| Compound | Space group | Case | Functional | Tensile surface stress averaged over directions [N/m] |
|---|---|---|---|---|
| RbH2PO2 | Pnma | (100) surface, ending in H over RbPO2 | r2SCAN meta-GGA | -0.1 |
| YRh5 | P6/mmm | (10-11) surface, ending in half a plane of Rh over Rh and YRh2 | r2SCAN meta-GGA | 1.7 |
| triclinic silver iron molybdenum oxide AgFe2Mo3O12 | P-1, No. 2 | (010) slab, O-terminated, with O and AgO beneath | r2SCAN+U | 0.2 |
| epsilon-tricopper antimonide | Pmmn, No. 59 | (001) slab, Sb-terminated, with Cu beneath | r2SCAN meta-GGA | 2.1 |
| MgCd2S3 | Cmc21 | (100) surface, ending in CdS over MgS | r2SCAN meta-GGA | 0.1 |
| orthorhombic intermetallic La3Pd4Zn4 | Immm, No. 71 | (001) slab, Pd-terminated, with 2 Zn beneath | r2SCAN meta-GGA | -0.1 |
| KSb2(PO4)(SO4)2 | P-1 | (011) surface, ending in K over O | r2SCAN meta-GGA | -0.4 |
| tetragonal intermetallic Zr2Ag | I4/mmm, No. 139 | (001) slab, terminated by half a layer of Ag, with Zr beneath | r2SCAN meta-GGA | 1.8 |
| orthorhombic intermetallic PrPt | Cmcm, No. 63 | (110) slab, Pt-terminated, with Pr beneath | r2SCAN meta-GGA | 0.7 |
| tetragonal strontium rhodium nitride Sr2RhN | P4/mmm, No. 123 | (100) slab, terminated by half a layer of Sr, with SrRhN beneath | r2SCAN+rVV10 | 1.4 |
| orthorhombic strontium iridium boride SrIr2B2 | Fddd, No. 70 | (010) slab, B-terminated, with SrIr2 beneath | r2SCAN meta-GGA | 2.5 |
| monoclinic rhodium silicide (RhSi) | P21/c, No. 14 | (001) slab, Rh-terminated, with Si beneath | r2SCAN meta-GGA | -0.5 |
| 1T-vanadium disulfide | - | (10-12) slab, S-terminated, with V beneath | r2SCAN+rVV10 | 0.5 |
| orthorhombic titanium vanadium carbide Ti3VC2 | Imma, No. 74 | (011) slab, C-terminated, with 2 Ti beneath | r2SCAN meta-GGA | 1.3 |
| ullmannite (nickel antimony sulfide) | - | (210) slab, terminated by 2 Sb, with Ni beneath | r2SCAN meta-GGA | 0.7 |
| D019 Fe3Ga | - | (10-10) slab, FeGa-terminated, with 2 Fe beneath | r2SCAN meta-GGA | 1.4 |
| MnFeGa | Pnma | (100) surface, ending in Mn over Fe | r2SCAN meta-GGA | 0.0 |
| tetragonal niobium vanadium oxide Nb2VO6 | P42/mnm, No. 136 | (001) slab, terminated by half a layer of VO2, with NbO2 beneath | r2SCAN meta-GGA | 0.7 |
| monoclinic intermetallic Sc8CoCu2 | C2/m, No. 12 | (001) slab, Sc-terminated, with Sc and Cu beneath | r2SCAN meta-GGA | 1.1 |
| orthorhombic barium plutonate | - | (100) slab, terminated by 2 O, with BaO beneath | r2SCAN meta-GGA | 0.6 |
| Zr2Ta3Ir | P63/mmc | (10-10) surface, ending in half a plane of Ir over 2 Ta | r2SCAN meta-GGA | 0.9 |
| NaPb2IO6 | P21/c | (100) surface, ending in half a plane of Na over O | r2SCAN meta-GGA | 0.5 |
| AuGa | Pnma | (100) surface, ending in Ga over 2 Au | r2SCAN meta-GGA | 1.5 |
| Ti2Mo2Ru | I4/mmm | (001) surface, ending in half a plane of Ru over Ti | r2SCAN meta-GGA | 0.9 |
| ThPSe | P4/nmm | (001) surface, ending in Se over Th | r2SCAN meta-GGA | 2.2 |
| monoclinic bismuth gallium aluminum oxide BiGaAl2O6 | C2/c, No. 15 | (110) slab, O-terminated, with Bi beneath | r2SCAN meta-GGA | 3.9 |
| CsNS2O4F2 | P21/c | (010) surface, ending in O over O and SO2 | r2SCAN meta-GGA | 0.1 |
| cubic indium sulfide In5S8 | F-43m, No. 216 | (100) slab, terminated by 2 S, with In2S2 beneath | r2SCAN meta-GGA | 0.6 |
| Cu2ZnSnTe2Se2 | C2 | (100) surface, ending in half a plane of Cu over TeSe | r2SCAN+rVV10 | 0.2 |
| tetragonal strontium rhodium germanide SrRh2Ge2 | I4/mmm, No. 139 | (101) slab, terminated by half a layer of Sr, with Rh beneath | r2SCAN meta-GGA | 0.9 |
| rhombohedral titanium gallium carbide Ti5Ga2C3 | R-3m, No. 166 | (01-12) slab, Ga-terminated, with Ti, Ti, C and TiC beneath | r2SCAN meta-GGA | 1.6 |
| orthorhombic strontium copper vanadium oxide SrCuV2O7 | Pnma, No. 62 | (100) slab, Sr-terminated, with 2 O beneath | r2SCAN meta-GGA | 0.1 |